First-principles data

Crystal & Space group & Case & Method & Remark & E$_{surf}$ [J m-2] \\
\hline
AuPt$_{3}$ & C2/c, #15 & (001) slab, film 6.9 angstroms in thickness & MACE-MPA-0 (machine-learned potential) & - & 1.29 \\
Cu$_{3}$InO$_{2}$ & R-3m, #166 & (0001) slab, film 9.8 angstroms in thickness & PBE+D3(BJ) & doubtful: it includes the strain energy of another functional's geometry & 0.34 \\
GaAlSb2 & Cm & (010) surface, 5.6 Å film & DFT-PBE & - & 0.16 \\
wurtzite AlP & P6$_{3}$mc, #186 & (10-10) slab, film 16.7 angstroms in thickness & PET-MAD-S 1.6 (machine-learned potential) & - & 0.90 \\
Lu & P6$_{3}$/mmc, #194 & (11-20) slab, film 5.2 angstroms in thickness & DFT-r2SCAN & - & 1.22 \\
RbC$_{8}$ & P6/mmm, #191 & (10-10) slab, film 4.3 angstroms in thickness & MACE-MPA-0 (machine-learned potential) & - & 2.17 \\
zircon (ZrSiO$_{4}$) & - & (110) slab, film 7.0 angstroms in thickness & RPBE & - & 1.03 \\
FeB-type HfSi & Pnma, #62 & (100) slab, film 6.9 angstroms in thickness & DFT-PBEsol & doubtful: it includes the strain energy of another functional's geometry & 2.71 \\
Cd3SSeTe & Cm & (010) surface, 4.3 Å film & AM05 & - & 0.24 \\
SnCdO$_{3}$ & C2/m, #12 & (100) slab, film 5.8 angstroms in thickness & DFT-PBE & - & 0.67 \\
WTiO4 & Pmma & (100) surface, 7.9 Å film & optB86b-vdW+U & doubtful: it includes the strain energy of another functional's geometry & 1.32 \\
InGaAlN3 & P21 & (001) surface, 4.9 Å film & PBE+D3 & doubtful: it includes the strain energy of another functional's geometry & 2.31 \\